Computed values

Ag2HgSI2 (space group Cmc21), (100) surface, 20.3 Å film by r2SCAN => ionization potential 6.11 eV
Al₂Cu₃Ni (space group P3m1), Ni-site Pt (next to 6 Cu and 6 Ni), 16.7% Pt by r2SCAN (remark: doubtful) => net spin moment of the cell 1.071 μB, largest spin moment on one atom 0.475 μB
Co8Pt3 (space group C2/m), (100) surface, 7.8 Å film by PBEsol => magnetic moment 1.43 μB/atom
TiRhCoSn (space group F-43m), (110) surface, 6.5 Å film by PBEsol+DMFT (remark: not the ground state) => largest lasting moment of a d shell in the paramagnet 0.388 μB, largest instantaneous moment of a d shell 1.598 μB, mass enhancement of the quasiparticles 1.416
ZrSrSe₃(010) surface (space group Pnma), 7.9 Å film by N12 => electron affinity 3.68 eV
Pd₂ZrHfGe₂ (space group Cm) by r2SCAN+SOC => density of states within about 0.4 eV of the Fermi level 0.247 states/eV per atom
GaZnTiZr(100) surface (space group I-4m2), 4.1 Å film by vdW-DF2 => density of states within about 0.2 eV of the Fermi level 1.913 states/eV per atom
Al₂In₅As₇ (space group P1), Al-site Cd (site 2 of 2), 1 in 4 by r2SCAN => theoretical widest gap near the Fermi level 0.555 eV, theoretical gap between filled and empty levels 0.000 eV
In₃Ag₃Ni₄ (space group P-3m1) by r2SCAN => density of states within about 0.4 eV of the Fermi level 0.552 states/eV per atom
Sn₇Au₂Ni₄(100) surface (space group C2/m), 19.7 Å film by r2SCAN => density of states within about 0.2 eV of the Fermi level 0.423 states/eV per atom
Cu₄CsS₃ (space group P4/mmm), Cu-site Ni, 1 in 16 by r2SCAN => density of states within about 0.4 eV of the Fermi level 0.483 states/eV per atom, spin polarisation near the Fermi level -2.58 %, net spin moment of the cell 1.751 μB, largest spin moment on one atom 1.076 μB
Ni₄Pt₃Co₂ (space group C2/m) by HSE06 => magnetic moment 0.99 μB/atom
GaTi₅Sb₂ (space group I4/mcm) by PET-OMat-S (machine-learned potential) => volume 17.8 Å³/atom
CoMoTaTi (space group F-43m) by r2SCAN => volume 14.8 Å³/atom
Mg5In (space group Cmmm), neutral Mg vacancy (site 3 of 3), 36-atom cell by PBEsol => density of states within about 0.4 eV of the Fermi level 0.452 states/eV per atom
NiVBaAs₂ (space group I-4m2) by r2SCAN => density of states within about 0.4 eV of the Fermi level 0.501 states/eV per atom, spin polarisation near the Fermi level 41.72 %, largest spin moment on one atom 1.564 μB
K₂SCl₆ (space group Fm-3m), neutral antisite Cl on the S sublattice, 36-atom cell by HSE06 => theoretical gap between filled and empty levels 0.690 eV, net spin moment of the cell 1 μB, largest spin moment on one atom 0.313 μB
Hg₃Se₂Te (space group Pmm2) by r2SCAN+SOC => theoretical gap between filled and empty levels 0.030 eV
Pt₄Cr (space group C2/m), Pt-site Zn (site 1 of 2), 1 in 24 by PET-OMat-S (machine-learned potential) => substitution energy -0.89 eV
ZnPI (space group P2₁/m) by PBEsol+D3 => volume 25.9 Å³/atom
HgGaTeI, Cd substituting for Ga in a sheet, 1 in 9 by HISS (remark: doubtful) => electron affinity 5.25 eV
CuNiMg₄ (space group P4/mcc) by r2SCAN+rVV10 => density of states within about 0.4 eV of the Fermi level 0.375 states/eV per atom
CuNiZr₄ (space group P4/mcc) by PET-OMat-S (machine-learned potential) (remark: without LO-TO splitting) => highest zone-center phonon 222 cm-1
AgSc₃Mg₂ (space group P4/mmm), Ag-site Li, 25% Li by HSE12s => density of states within about 0.4 eV of the Fermi level 0.717 states/eV per atom
Co₆Ti₅Sc (space group C2/m), Ti-site Zr (site 2 of 3), 1 in 10 by MACE-MPA-0 (machine-learned potential) => substitution energy 0.39 eV
MgCdSeTe (space group R3m), (11-20) surface, 4.4 Å film by r2SCAN+D3(BJ)-ATM => theoretical band gap 2.98 eV
AuPdYMg(110) surface (space group F-43m), 4.8 Å film by PET-OMAD-S (machine-learned potential) => surface energy 0.94 J/m2
ZrCu₂Cs₂Te₄ (space group C222), Zr-site Lu, 1 in 4 by PET-OMat-S (machine-learned potential) => substitution energy -0.05 eV
AuNaSe₂ (space group P2₁/c) by vdW-DF3-opt2 => theoretical smallest direct gap 1.028 eV
RhSc₃ (space group Pnma), Sc-site Ti (12-fold site), 1 in 24 by PBEsol => density of states within about 0.4 eV of the Fermi level 1.027 states/eV per atom
Ba2HfS2Se2 (space group I4/mmm), (100) surface, 12.3 Å film by PBEsol => surface energy 0.56 J/m2
WTaN₂ (space group P3m1) by HSE06 (remark: doubtful: it includes the strain energy of another functional's geometry) => formation energy -0.31 eV/atom